formula  space group  system  functional  result
SrHgPBr  Pmm2  -  DFT-LDA  theoretical Eg (direct) 0.758 eV
Ag2LiScCl6  Fm-3m  -  DFT-LDA  formation energy from the elements -1.25 eV atom⁻¹
ordered AlP0.5Sb0.5  P3m1  uniaxial [11-20] strain of -1%  GW (G0W0@PBE)  theoretical Eg (direct) 1.028 eV
SnSi2C3  I-4m2  -1.2% biaxial strain in the (001) plane  DFT-LDA  average electron effective mass 0.28 m0